crystal & case & theory & remark & result \\
\hline
molybdenum thermal ALD on the Mo(110) surface by alternating Mo(C$_{6}$H$_{6}$)$_{2}$ and N$_{2}$O pulses & doses: 10 Pa for 2 s then 100 Pa for 10 s, with 5 s purges & a mean-field microkinetic model on r2SCAN+rVV10//rev-vdW-DF2 (worse than guessing on published processes) & this model missed its lab check; the model has no sink for the precursor's carbon, so any that stays limits growth; saturation is unsure, as dense layers rebuild the surface; no growth of Mo, with solid MoO2 favoured; that may be false, as this functional puts deposition too far uphill; the lack of growth may be false, as a ligand can't leave in the model & net growth per cycle (GPC) of Mo at 100 °C 0.00 atoms/nm²; net growth per cycle (GPC) of Mo at 200 °C 0.00 atoms/nm²; net growth per cycle (GPC) of Mo at 300 °C 0.00 atoms/nm² \\
thermal atomic layer deposition of MoSi$_{2}$ from Mo(PF$_{3}$)$_{6}$ followed by SiH$_{3}$CH$_{3}$ on the Si-terminated (112) surface of tetragonal MoSi$_{2}$ & doses: 10 Pa for 2 s then 100 Pa for 10 s, with 5 s purges & a mean-field microkinetic model on optB88-vdW//rev-vdW-DF2 (worse than guessing on published processes) & this model missed its lab check; saturation is unsure, as dense layers rebuild the surface; no growth of MoSi2, with solid C favoured; that may be false, as this functional puts deposition too far uphill & net growth per cycle (GPC) of Mo at 400 °C 0.00 atoms/nm²; net growth per cycle (GPC) of Si at 400 °C 0.00 atoms/nm² \\
thermal ALD of Mo3Si on Si-terminated Mo3Si(110) from MoCl5, then SiH2Cl2 & doses: 10 Pa for 2 s then 100 Pa for 10 s, with 5 s purges & a mean-field microkinetic model on RPBE//rev-vdW-DF2 (worse than guessing on published processes) & this model missed its lab check; some by-products' volatility is assumed; no growth of Mo3Si; that may be false, as this functional puts deposition too far uphill; the amount may depend on the film's assumed reach; not yet steady & net growth per cycle (GPC) of Mo at 100 °C 0.00 atoms/nm²; net growth per cycle (GPC) of Si at 100 °C 0.00 atoms/nm² \\